With DFT (PBEsol), we obtain for HfIrCu2 (P4/mmm) (on the lattice of HfIrRh2) a phonon-limited in-plane resistivity ρab at 300 K of 22.39 micro-ohm cm, a c-axis electron-phonon resistivity at 300 K of 57.17 micro-ohm cm, an EPC constant λ of 0.467 and an electron MFP at 300 K of 4.338 nm.
With hybrid DFT (HSE06), we obtain for Hg2Pb2SSeTe2 (Cmm2) a calculated min. direct gap of 1.556 eV.
Calculations on CaLu2Au3 (P4/mmm) with rSCAN yield an enthalpy of formation of -0.89 eV atom⁻¹.
With DFT (LDA), we obtain for Ta2NbRu (Fm-3m) a density of states within about 0.2 eV of the Fermi energy of 0.592 states/eV per atom and a Fermi-surface average of vF of 5.049 10⁵ m/s.
Calculations on Cu4Sn2S2TeSe3 (P1) with DFT (r2SCAN) yield a volume per atom of 23.0 Å³ per atom.
With MACE-MPA-0 (machine-learned potential), we obtain for MgZn2O3 (Immm) a volume per atom of 11.0 Å³ per atom.
Calculations on Y2Rh3Cu (R-3m) with MACE-MPA-0 (machine-learned potential) (remark: without LO-TO splitting) yield a highest optical phonon frequency at Γ of 244 1/cm.
Calculations on RbCa2Cl5 (Immm) (at 3 GPa) with DFT (LDA) yield a volume per atom of 23.2 Å³ per atom.
With PET-OMAD-S (machine-learned potential), we obtain for Mg2Cd3ZnS6 (C222) a lowest zone-centre optic mode frequency (negative when imaginary) of 55.94 1/cm, an orientation-averaged phonon thermal conductivity at 300 K of 8.043 W/m-K and an average lattice thermal conductivity of the isotopically pure crystal at 300 K of 8.279 W/m-K.
With rVV10, we obtain for Ti2SnS6 (P-3m1) an enthalpy of formation of -1.10 eV atom⁻¹.
With DFT (r2SCAN), we obtain for HfAg2 (P6/mmm) (on the lattice of HfCu2) a density of states within about 0.2 eV of the Fermi energy of 0.463 states/eV per atom, a Fermi-surface average of vF of 5.414 10⁵ m/s, a direction-averaged ωp of 5.395 eV, an unscreened plasma energy in the basal plane of 5.032 eV, an intraband plasma energy for polarisation parallel to the c axis of 6.057 eV and a direction-averaged resistivity scaling figure of merit (ρ0λ) of 10.90 10⁻¹⁶ Ω m².
Calculations on NiAuTe (P4/nmm) with HISS yield a lowest zone-centre optic mode frequency (negative when imaginary) of 38.41 1/cm.
With PET-OMat-S (machine-learned potential), we obtain for MoTiCN (P2/m) (remark: without LO-TO splitting) a highest optical phonon frequency at Γ of 659 1/cm.
With PET-OMat-S (machine-learned potential), we obtain for SrPb2Bi (P4/mmm) (-1.6% biaxial strain in the (110) plane) an energy relative to the unstrained structure of 2.799 meV/atom and an average in-plane normal stress (+ tensile, − compressive) of -0.863 GPa.
Calculations on Ba3Lu4O9 (R3) (+2.4% biaxial strain in the (10-10) plane) with DFT (PBEsol) yield an average in-plane normal stress (+ tensile, − compressive) of 4.984 GPa.
With RS-DDH, we obtain for Cs2Cd2SSe2 (C2/m) (+2% biaxial strain in the (100) plane) a calculated min. direct gap of 2.853 eV.
Calculations on AgAuInAlS2Se2 (C2) with DFT (PBEsol) yield a conduction-band effective mass of 0.16 m_0.
Calculations on AgInSiTe4 (I-4) with DD-r²SCANH yield a calculated electronic band gap of 2.00 eV.
Calculations on Ge2Sn4SiC (Amm2) (+1.6% uniaxial strain along [100]) with MS0 yield a density of states within about 0.2 eV of the Fermi energy of 0.176 states/eV per atom, an energy relative to the unstrained structure of 1.470 meV/atom and a tension-positive uniaxial stress of 1.517 GPa.
With PET-OMAD-S (machine-learned potential), we obtain for CdHg2Be2Te5 (R3m) a lowest zone-centre optic mode frequency (negative when imaginary) of 12.80 1/cm.
Calculations on Sn3PtS4Se4 (P3m1) with SevenNet-0 (machine-learned potential) (remark: doubtful: it includes the strain energy of another functional's geometry) yield an enthalpy of formation of -0.33 eV atom⁻¹.
Calculations on Zn3Al3Sb2AsSe3 (Cm) with PET-MAD-S 1.6 (machine-learned potential) yield a B0 of 54 GPa.
With GFN1-xTB (tight binding), we obtain for GeSi2 (Imma) a volume per atom of 22.7 Å³ per atom.
With hybrid DFT (HSE06), we obtain for Hf3TiC2N2 (Cmmm) a calculated electronic band gap of 0.00 eV.
Calculations on RbCuSeTe2 (C2/c) (on the lattice of RbAuSeTe2) with DFT (PBEsol) (remark: without LO-TO splitting) yield a highest optical phonon frequency at Γ of 215 1/cm.
Calculations on PbSi3 (Fmm2) (on the lattice of SnSi3) with DFT (r2SCAN) yield a calculated electronic band gap of 0.00 eV.
Calculations on NbPt2 (Immm) (+0.8% biaxial strain in the (001) plane) with rVV10 yield a calculated electronic band gap of 0.00 eV.
With MACE-MPA-0 (machine-learned potential), we obtain for Ba2ScNaO4 (P4/mmm) a volume per atom of 19.2 Å³ per atom.
Calculations on Cd4Pb2Se5Te (P3m1) (at 0.5 GPa) with evGW0@r²SCAN yield a calculated electronic band gap of 1.22 eV.
Calculations on Te3SeO8 (C2) with MS-B86bl yield an enthalpy of formation of -0.81 eV atom⁻¹.
With DFT (r2SCAN), we obtain for Li3BrICl (Cc) a volume per atom of 25.8 Å³ per atom.
Calculations on PdInSb (Fmmm) (on the lattice of AgInSb) with hybrid DFT (HSE06) yield a density of states within about 0.2 eV of the Fermi energy of 0.425 states/eV per atom.